Calculated properties

Formula & Symmetry & Functional & Remark & Highest-frequency Γ mode without LO–TO splitting [cm^-1] \\
\hline
ZnN2 & I4/mmm & DFT-PBEsol & without LO-TO splitting & 1895 \\